Computed values

We ran r²SCAN on the recoil ejection of O from the surface of fluorinated monoclinic HfO2(001), with 7.6 bridging F per nm² (kick along the outward normal to the O atom, which has 3 O-Hf bonds to the surface and lies 1.71 Å below the highest atom, 1.06 nm² cell at 0 K) and found that its mean length of its O-Hf bonds to the surface (before the kick) is 2.09 Å, its atoms-in-molecules (AIM) charge on the kicked O before the impulse is -1.30 e and its average Bader charge on the bonded Hf neighbours prior to recoil is 2.64 e.